Calculated properties

DFT-PBEsol run on BaSrO2 (space group P4/mmm, tetragonal), at p = 12 GPa (remark: without LO-TO splitting) finished: maximum zone-center phonon frequency (no LO-TO splitting) = 344 1/cm
MEAM (force field) run on L12 PdCu3 (space group Pm-3m), -1% biaxial strain in the (001) plane (remark: without LO-TO splitting) finished: maximum zone-center phonon frequency (no LO-TO splitting) = 217 1/cm